Crystal & Space group & Case & Theory & Average distance between Ga and its 8 nearest neighbours [Å] \\
\hline
TaNi$_3$AlGa & No. 47 & superlattice period 1 + 1 & r²SCAN & 2.467 \\
ordered Co$_2$FeAl$_{0.5}$Ga$_{0.5}$ & No. 59 & superlattice period 2 + 2 & PBEsol & 2.439 \\